amorphous indium zinc oxide with an atomic In:Zn ratio of 1:1, Zn atom (neighbours O at 1.93, 1.95 and 2.06 Å; H at 1.71 Å; nearest metal Zn at 2.97 Å; 1.71 Å from the defect) at an O vacancy holding one H (charge -1; as H on metal; the missing O was bonded to 1 In and 3 Zn; nearest metals Zn at 1.8 Å, Zn at 2.1 Å, In at 2.2 Å, Zn at 2.4 Å and Zn at 3.3 Å) by LAK on r2SCAN geometries (remark: such values missed their lab check; a learned potential made the glass; it may ionize in a larger cell; metals trap two of the electrons, and in HSE06 such forms are almost never as stable as charge +1) => ⁶⁷Zn NQCC (C_Q) -17.5 MHz, electric-field-gradient (EFG) asymmetry η 0.85
Mg1 O1, Sn substitutional on Mg, q = +2 by r²SCAN => isotropic on-site force constant of Sn 32.1 eV/Å²
clean InP(001)-2×4 with mixed dimers, reaction Si2H6(g) → SiH3* + SiH3* (dissociative adsorption; SiH3 goes to the P atom and SiH3 to the In atom) at the two atoms of one dimer (bare In and bare P), 2.77 nm² cell by transition-state theory on RPBE//r2SCAN+rVV10 (remark: r2SCAN+rVV10 missed its lab check on barriers) => log₁₀ of the rate of crossing the barrier from the gas, per free site, in s⁻¹, at p = 1 Torr and T = 400 °C -7.2, log₁₀ of the rate of crossing the barrier from the gas, per free site, in s⁻¹, at p = 1 Torr and T = 550 °C -5.5, log₁₀ of the rate of crossing the barrier from the gas, per free site, in s⁻¹, at p = 1 Torr and T = 700 °C -4.3
bare Mo(110) surface, MoO2Cl2 adsorbed on a full inhibitor layer of hexanethiol (bound by HexSH → C6H13* + S* + ½ H2; 2.6 per nm²), 1.54 nm² supercell by optB88-vdW//r2SCAN+rVV10 (remark: not checked against measurements; the inhibitors move aside, over an unknown barrier) => ΔE_ads for the molecularly adsorbed state (negative = stable) -2.28 eV